r2SCAN+rVV10 run on hexagonal Ru₇B₃(0001) on hexagonal V₂AlC(0001) finished: work of separation = 5.94 J/m², shortest distance across = 2.40 Å, contact potential = -0.169 eV
r2SCAN+rVV10 run on rhombohedral Ba₃V₂O₈(0001) on trigonal HfS₂(0001) finished: work of separation = 0.274 J/m², shortest distance across = 3.30 Å, interface dipole = -0.849 eV
r2SCAN+rVV10 run on tetragonal Sr₂Nb₅O₉(001) on hexagonal LaGa₂(10-12) finished: work of separation = 2.13 J/m², shortest distance across = 2.42 Å, contact potential = 0.705 eV
r2SCAN+rVV10 run on orthorhombic MoP₂(010) on cubic MgSe₂(100) (remark: this method failed a lab check: work of separation) finished: work of separation = 0.415 J/m²
r2SCAN+rVV10 run on trigonal BaSb₂O₆(11-20) on cubic BaSnO₃(100) finished: work of separation = 1.75 J/m², shortest distance across = 2.01 Å, interface dipole = 0.841 eV
r2SCAN+rVV10 run on Ir(001)/GeO₂(0001) (quartz structure) (remark: this method failed a lab check: a work of adhesion's change between two substrates) finished: work of separation = 0.450 J/m², work of adhesion (at most twice the metal's surface energy) = 0.446 J/m², contact angle = 151 degrees
r2SCAN+rVV10 run on orthorhombic YScO₃(001) on hexagonal Si₃N₄(10-10) finished: work of separation = 2.19 J/m², shortest distance across = 1.68 Å, interface dipole = -2.70 eV
r2SCAN+rVV10 run on tetragonal TlInSe₂(110) on tetragonal Bi₂O₂Se(112) finished: work of separation = 0.507 J/m², shortest distance across = 2.89 Å, interface dipole = 0.0815 eV
r2SCAN+rVV10 run on Fm-3m Ag(100) on R-3 CaSnO3(01-12), fit 2 (remark: this method failed a lab check: work of separation) finished: work of separation = 1.02 J/m²
r2SCAN+rVV10 run on GaSe(0001) [P-6m2] on hexagonal Al₅C₃N(0001) finished: work of separation = 0.308 J/m², shortest distance across = 3.29 Å, interface dipole = 0.00489 eV
r2SCAN+rVV10 run on Pm-3m HfRu(100) on Pnma Sr3SiO(010) (remark: this method failed a lab check: work of separation) finished: work of separation = 1.56 J/m²
r2SCAN+rVV10 run on Pm-3m SrZrO3(100) on P21/c Ag2SiS3(001) finished: work of separation = 0.670 J/m², shortest distance across = 2.17 Å, interface dipole = -1.53 eV
r2SCAN+rVV10 run on cubic BeTe(110) on orthorhombic Sb₂Se₃(100), lattice match 2 finished: work of separation = 0.168 J/m², shortest distance across = 2.42 Å, interface dipole = 0.251 eV
r2SCAN+rVV10 run on Fm-3m Pt(100) on Fm-3m Fe3Al(110), fit 3 finished: work of separation = 5.28 J/m², shortest distance across = 2.47 Å, contact potential = 0.981 eV
r2SCAN+rVV10 run on cubic Ti₃AlN(110) on rhombohedral BaTiO₃(11-20) (remark: this method failed a lab check: work of separation) finished: work of separation = 2.91 J/m²
r2SCAN+rVV10 run on rhombohedral SrCN₂(01-12) on cubic Si(110) finished: work of separation = 1.23 J/m², shortest distance across = 1.96 Å, interface dipole = -3.48 eV
r2SCAN+rVV10 run on Pm-3m LiTl(110) on P42/mnm CrO2(110) finished: work of separation = 2.72 J/m², shortest distance across = 1.86 Å, contact potential = -2.58 eV
r2SCAN+rVV10 run on trigonal PtSe₂(0001) on monoclinic LaVO₄(001) (remark: this method failed a lab check: work of separation) finished: work of separation = 0.380 J/m²
r2SCAN+rVV10 run on Pmc21 InGaN2(100) [wurtzite (11-20)] on I41/amd CaCrO4(110) finished: work of separation = 0.848 J/m², shortest distance across = 1.97 Å, interface dipole = 0.871 eV
r2SCAN+rVV10 run on cubic Fe(110) on tetragonal PdHg(110), lattice match 3 finished: work of separation = 3.08 J/m², shortest distance across = 2.47 Å, contact potential = 0.348 eV
r2SCAN+rVV10 run on cubic ThO₂(110) on cubic ZnSe(110) finished: work of separation = 1.20 J/m², shortest distance across = 1.97 Å, interface dipole = -2.69 eV
r2SCAN+rVV10 run on cubic HoMg(100) on cubic NaCl(100) (remark: this method failed a lab check: work of separation) finished: work of separation = 0.406 J/m²
r2SCAN+rVV10 run on monoclinic GdTaO₄(001) on trigonal SrSb₂O₆(10-12) finished: work of separation = 1.41 J/m², shortest distance across = 1.97 Å, interface dipole = 0.0454 eV
r2SCAN+rVV10 run on P-3m1 Cs2PtC2(10-10) on Fd-3m Ge(110) finished: work of separation = 0.383 J/m², shortest distance across = 3.64 Å, interface dipole = -2.74 eV